CdMnO6Sn2 [R3] was studied in MACE-MPA-0 (machine-learned potential), where its average volume per atom equals 13 Å³ per atom.